## phosphorus-doped oxide (PSG) with 1 P per 8 Si (Si32P4O74 cell), reaction Si-O + CH3OH → Si-OCH3 + H-O of one molecule with one Si-O bond, for one representative 1.62 Å Si–O bond, attacked Si coordinated by 4 O, leaving O by 2 Si, Si–O–Si angle 131°
rev-vdW-DF2 on r2SCAN+rVV10 geometries results
remark: not checked against measurements; the glass is a bond-switching model
energy of the molecule beside the bond before it reacts (relative to the free gas and the empty glass): -0.15 eV